Ge2SiN4 (#9), -4.5% biaxial strain in the (010) plane, other dimensions held by DFT-PBEsol -> hole mass (harmonic mean over directions) 1.174 m_e, mean in-plane stress, positive in tension -25.87 GPa
InCu2ScO4 (#12), -0.75% uniaxial strain along [001] by GLLB-SC (remark: doubtful) -> hole mass (harmonic mean over directions) 3.329 m_e
Ta2HfCaO8 (#3) by DFT-PBE -> hole mass (harmonic mean over directions) 2.480 m_e
MoWSSe3 (#156), -1.5% biaxial strain in the (0001) plane by GFN1-xTB (tight binding) -> hole mass (harmonic mean over directions) 0.889 m_e, energy relative to the unstrained cell 5.000 meV/atom, mean in-plane stress, positive in tension -2.914 GPa
Mo2W2S7Se (#6), -3% uniaxial strain along [010], other dimensions held by GFN1-xTB (tight binding) -> hole mass (harmonic mean over directions) 0.961 m_e, energy relative to the unstrained cell 9.457 meV/atom, uniaxial stress, positive in tension -5.997 GPa
Sn2ZrBa3O9 (#123) by DFT-PBEsol -> hole mass (harmonic mean over directions) 1.828 m_e, shear modulus (Hill average) 96.73 GPa, Young's modulus (Hill average) 240.3 GPa, Poisson's ratio (Hill average) 0.242, longitudinal speed of sound in a polycrystal 6.424 km/s
GaB4P5 (Cm), -1.2% biaxial strain in the (001) plane by GFN1-xTB (tight binding) -> hole mass (harmonic mean over directions) 0.264 m_e, energy relative to the unstrained cell 3.396 meV/atom, mean in-plane stress, positive in tension -3.344 GPa
Sr2ZrPbO6 (Pmm2), at 6 GPa by SCAN (remark: doubtful) -> hole mass (harmonic mean over directions) 1.089 m_e
Zn5MgS6 (#8) by DFT-PBE -> hole mass (harmonic mean over directions) 0.501 m_e
PAsO4 (Pnma), -0.8% biaxial strain in the (001) plane by r²SCAN+rVV10 -> hole mass (harmonic mean over directions) 3.202 m_e, energy relative to the unstrained cell 0.600 meV/atom, mean in-plane stress, positive in tension -0.974 GPa
MoSeTe (#187), +0.75% biaxial strain in the (0001) plane by rev-vdW-DF2 (remark: doubtful: the gap is so narrow that the bands may be inverted) -> hole mass (harmonic mean over directions) 0.928 m_e
GaInPAs (#115) by PBE+SOC -> hole mass (harmonic mean over directions) 0.079 m_e